Simulation summary

[DFT (LDA)] intermetallic FeRh₄ (I4/mmm), neutral point defect Nᵢ, 25-atom cell (remark: not the ground state): density of states within about 0.4 eV of the Fermi level = 1.348 states/eV per atom, spin polarisation near the Fermi level = 2.88 %, net spin moment of the cell = 11.24 μB, largest spin moment on one atom = 2.353 μB
[DFT (r2SCAN)] intermetallic Hf₂Zr₇ (P6̄2m), point defect Nb_{Zr} (11-fold site), 1 in 21: substitution energy = 0.5 eV
[WC] TiAuAl (F-43m) (remark: doubtful: it includes the strain energy of another functional's geometry): energy of formation = -0.5 eV per atom
[r2SCAN+SOC] intermetallic Sr₂ZnIn₂ (C2/m), neutral point defect V_{In} (next to 2 Zn), 30-atom cell: density of states within about 0.4 eV of the Fermi level = 0.621 states/eV per atom
[DFT (PBEsol)] Hf2WGa2 (P4/mbm), (100) surface, 10.3 Å film: density of states within about 0.2 eV of the Fermi level = 0.915 states/eV per atom
[hybrid DFT (HSE06)] LaY₂In₃Te₆ (lanthanum yttrium indium telluride) (C2/m), point defect Sb_{Te} (site 2 of 2), 1 in 18: substitution energy = 1.5 eV
[HSEsol] intermetallic Zr₂Nb₂Pd (I4/mmm): density of states within about 0.4 eV of the Fermi level = 0.698 states/eV per atom
[DFT (r2SCAN)] Cu₃NbS₂Te₂ (Cmm2), point defect Se_{S}, 1 in 8: substitution energy = 0.3 eV
[hybrid DFT (HSE06)] ordered ScP₀.₅Sb₀.₅ (P4/mmm): density of states within about 0.4 eV of the Fermi level = 0.098 states/eV per atom
[hybrid DFT (HSE06)] corundum-type O₃Ti₂ (R3̄c), point defect Si_{O}, 1 in 24: substitution energy = 9.7 eV
[BEEF-vdW] GaSe₄Ta₄Te₄ (F4̄3m): density of states within about 0.4 eV of the Fermi level = 0.598 states/eV per atom
[hybrid DFT (HSE06)] Au3Sn2Sb, (110) film, about 13 Å thick (on the ordered crystal's own axes), with In for the outermost Sn: calculated band gap = 0.0 eV
[DFT (PBEsol)] Rb₂K₂RhO₄ (rubidium potassium rhodium oxide) (C2/m), point defect Fe_{Rh}, 1 in 4: net spin moment of the cell = 13 μB, largest spin moment on one atom = 2.731 μB
[GFN1-xTB (tight binding)] ordered Sn₀.₁₂₅Ge₀.₈₇₅ (C2/m), point defect Bi_{Sn}, 1 in 4: density of states within about 0.4 eV of the Fermi level = 0.177 states/eV per atom
[DFT (r2SCAN)] Ca₃SnSe₄ (calcium tin selenide) (P4/mmm), (110) facet, 14.7 Å film: ionization potential = 3.9 eV
[DFT (r2SCAN)] intermetallic RuZnSn₄ (I4/mcm), neutral point defect Ru_{Zn}, 24-atom cell: density of states within about 0.4 eV of the Fermi level = 0.299 states/eV per atom
[mBEEF] MoS₃SeV (Pmm2), neutral point defect Mo_{V} (next to 2 S and 4 Se), 24-atom cell, from the pure elements (remark: doubtful: it includes the strain energy of another functional's geometry): defect formation energy = 0.1 eV
[DFT (PBEsol)] MAX-phase CGaMo₂: volume = 13 Å³ per atom
[MACE-MPA-0 (machine-learned potential)] Hf₂Sb (hafnium antimonide) (I4/mmm), point defect Bi_{Sb}, 1 in 16: substitution energy = 0.8 eV
[hybrid DFT (HSE06)] ordered Cs₀.₅K₀.₅CdP (P3̄m1), neutral point defect V_{P}, 24-atom cell, from the pure elements (remark: doubtful: it includes the strain energy of another functional's geometry): defect formation energy = 2.5 eV
[TM] YPo (Fm-3m) (remark: doubtful: it includes the strain energy of another functional's geometry): energy of formation = -1.0 eV per atom
[DFT (r2SCAN)] KNa₂NiO₂ (potassium sodium nickel oxide) (I4/mmm), point defect Mn_{Ni}, 1 in 5 (remark: doubtful: two programs disagree under PBEsol): largest spin moment on one atom = 3.362 μB
[DFT (LDA)] W3MoS6Se2 (P-6m2), neutral W vacancy (next to 6 S), 36-atom cell: calculated widest gap near the Fermi level = 0.465 eV, calculated gap between filled and empty levels = 0.465 eV
[hybrid DFT (HSE06)] intermetallic CaHfIrGa (F4̄3m): Poisson's ratio (Hill average) = 0.304, longitudinal speed of sound in a polycrystal = 4.360 km/s, transverse speed of sound in a polycrystal = 2.313 km/s, elastic Debye temperature = 295.4 K
[r2SCAN+SOC] Cu₂TiTe₃ (copper titanium telluride) (P2₁/m): density of states within about 0.4 eV of the Fermi level = 0.273 states/eV per atom
[HSE12s] intermetallic CsK₂Au₂ (100) (Cmc2₁), 5.1 Å film: work function = 1.8 eV
[PET-OMat-S (machine-learned potential)] intermetallic NiCu₄ (I4/mmm): volume = 12 Å³ per atom
[hybrid DFT (HSE06)] Cu₂FeAlO₄ (copper iron aluminum oxide) (P3̄m1), (101̄0) facet, 9.8 Å film (remark: doubtful: this k-mesh is coarse for a metal): ionization potential = 5.6 eV
[DFT (PBEsol)] ordered Cd₀.₄Zn₀.₆Te₀.₂S₀.₂Se₀.₆ (Pm): density = 5.427 g/cm³, mean distance to the nearest neighbour = 2.463 Å, lattice constant a = 7.121 Å, lattice constant b = 4.136 Å, lattice constant c = 17.14 Å, β of the conventional cell = 97.71 °
[SOGGA] intermetallic NbW₂ (100) (Cmmm), 9.5 Å film: density of states within about 0.2 eV of the Fermi level = 0.878 states/eV per atom
[hybrid DFT (HSE06)] ordered Ge₀.₃₇₅Si₀.₆₂₅ (I4̄2m), neutral point defect Ge_{Si} (next to 3 Ge and 1 Si), 64-atom cell, Ge-rich (remark: doubtful: it includes the strain energy of another functional's geometry): defect formation energy = 0.0 eV
[hybrid DFT (HSE06)] PtNi₂Si₄ (platinum nickel silicide) (R3̄m) (remark: doubtful: it includes the strain energy of another functional's geometry): energy of formation = -0.5 eV per atom